First-principles data

Formula & Case & Functional & Remark & Isotropic ²⁹Si hyperfine coupling a [MHz] & Axial ²⁹Si hyperfine coupling b (A∥ = a + 2b) [MHz] \\
\hline
Si & pair made of Pt on a lattice site and an interstitial H atom, charge 0, spin 1/2, about Cs symmetry, nucleus: Si with 4 Si at 2.33 to 2.36 Å, 3.91 Å from the atom with the most spin, mean of 2 alike & PBEsol on HSE06 geometries & the isotropic part lacks core polarization & -12.3 & -3.51 \\